Calculated properties

scalar-relativistic r²SCAN predicts that an isolated pair of neutral Xe and Lu atoms (lowest electronic state found, spin-unrestricted) (remark: spin-contaminated, so the true ground state's may differ) has a net number of unpaired spins (0.4 Å apart) of 1, a net number of unpaired spins (0.45 Å apart) of 1, a net number of unpaired spins (2.2 Å apart) of 1 and a net number of unpaired spins (2.4 Å apart) of 1. scalar-relativistic PBE0 predicts that a pair of neutral Si and Mo atoms in vacuum (lowest state identified, spin-unrestricted SCF) (remark: unlike r2SCAN's) has a net number of unpaired spins (0.35 Å apart) of 0.00 and a net number of unpaired spins (1.3 Å apart) of 2. scalar-relativistic r²SCAN predicts that a pair of neutral Na and S atoms in vacuum (lowest state identified, spin-unrestricted SCF) has a net number of unpaired spins (0.4 Å apart) of 3, a net number of unpaired spins (0.45 Å apart) of 1, a net number of unpaired spins (0.5 Å apart) of 1, a net number of unpaired spins (0.6 Å apart) of 1, a net number of unpaired spins (0.7 Å apart) of 1 and a net number of unpaired spins (0.8 Å apart) of 1. scalar-relativistic Hartree-Fock gives an isolated pair of neutral F and Mg atoms (lowest electronic state found, spin-unrestricted) (remark: unlike r2SCAN's) a net number of unpaired spins (0.45 Å apart) of 3 and a net number of unpaired spins (0.5 Å apart) of 3. scalar-relativistic r²SCAN predicts that a pair of neutral Si and Ru atoms in vacuum (lowest state identified, spin-unrestricted SCF) has a net number of unpaired spins (1.8 Å apart) of 2 and a net number of unpaired spins (2 Å apart) of 2. scalar-relativistic PBE0 gives an isolated pair of neutral Kr and Rb atoms (lowest electronic state found, spin-unrestricted) (remark: unlike r2SCAN's) a net number of unpaired spins (1.3 Å apart) of 1. scalar-relativistic r²SCAN predicts that a pair of neutral He and Be atoms in vacuum (lowest state identified, spin-unrestricted SCF) has a net number of unpaired spins (0.25 Å apart) of 0.00, a net number of unpaired spins (0.3 Å apart) of 0.00, a net number of unpaired spins (0.35 Å apart) of 0.00, a net number of unpaired spins (0.4 Å apart) of 0.00, a net number of unpaired spins (0.45 Å apart) of 0.00 and a net number of unpaired spins (0.5 Å apart) of 0.00. scalar-relativistic r²SCAN predicts that a pair of neutral C and Co atoms in vacuum (lowest state identified, spin-unrestricted SCF) has a net number of unpaired spins (0.1 Å apart) of 3, a net number of unpaired spins (0.125 Å apart) of 3, a net number of unpaired spins (0.15 Å apart) of 3, a net number of unpaired spins (0.2 Å apart) of 3, a net number of unpaired spins (0.25 Å apart) of 1 and a net number of unpaired spins (0.3 Å apart) of 1. scalar-relativistic r²SCAN gives a pair of neutral Os and Pb atoms in vacuum (lowest state identified, spin-unrestricted SCF) a net number of unpaired spins (1.8 Å apart) of 2, a net number of unpaired spins (2 Å apart) of 2 and a net number of unpaired spins (2.2 Å apart) of 2. scalar-relativistic r²SCAN predicts that an isolated pair of neutral Tc and Ir atoms (lowest electronic state found, spin-unrestricted) (remark: spin-contaminated, so the true ground state's may differ) has a net number of unpaired spins (0.35 Å apart) of 0.00. scalar-relativistic Hartree-Fock gives a pair of neutral N and Ti atoms in vacuum (lowest state identified, spin-unrestricted SCF) (remark: unlike r2SCAN's) a net number of unpaired spins (0.4 Å apart) of 3. scalar-relativistic PBE0 gives a pair of neutral C and Ar atoms in vacuum (lowest state identified, spin-unrestricted SCF) (remark: unlike r2SCAN's) a net number of unpaired spins (0.1 Å apart) of 2. scalar-relativistic ωB97M-V gives a pair of neutral F and Mn atoms in vacuum (lowest state identified, spin-unrestricted SCF) (remark: unlike r2SCAN's) a net number of unpaired spins (0.4 Å apart) of 2, a net number of unpaired spins (0.6 Å apart) of 0.00, a net number of unpaired spins (0.7 Å apart) of 0.00, a net number of unpaired spins (1 Å apart) of 0.00 and a net number of unpaired spins (1.5 Å apart) of 4. scalar-relativistic r²SCAN predicts that Sb (free atom, neutral) (lowest-energy UKS solution found) has a net number of unpaired spins of 3 and a highest occupied orbital energy of -5.83 eV. scalar-relativistic r²SCAN gives an isolated pair of neutral Sr and Pt atoms (lowest electronic state found, spin-unrestricted) a net number of unpaired spins (0.35 Å apart) of 4, a net number of unpaired spins (0.4 Å apart) of 4, a net number of unpaired spins (0.5 Å apart) of 2, a net number of unpaired spins (0.6 Å apart) of 2, a net number of unpaired spins (0.7 Å apart) of 2 and a net number of unpaired spins (0.8 Å apart) of 0.00. scalar-relativistic r²SCAN gives a pair of neutral F and Fe atoms in vacuum (lowest state identified, spin-unrestricted SCF) a net number of unpaired spins (0.125 Å apart) of 1, a net number of unpaired spins (0.15 Å apart) of 3, a net number of unpaired spins (0.2 Å apart) of 3, a net number of unpaired spins (0.25 Å apart) of 1, a net number of unpaired spins (0.3 Å apart) of 1 and a net number of unpaired spins (0.35 Å apart) of 1.